Computed values

1. CaRu2Sb2 in I4/mmm, 99Ru Mössbauer spectrum: r2SCAN δIS (Ru, rel. to Ru metal) -0.69 mm/s, e²qQ for Ru 0.02 mm/s, principal EFG component Vzz at the Ru site 0.25 ×10²¹ V/m², ηQ(Ru) 0.00
2. CaCl6NaRu in P-31c, 99Ru Mössbauer spectrum: r2SCAN+rVV10 δIS (Ru, rel. to Ru metal) -0.67 mm/s, e²qQ for Ru 1.39 mm/s, principal EFG component Vzz at the Ru site 17.9 ×10²¹ V/m², ηQ(Ru) 0.02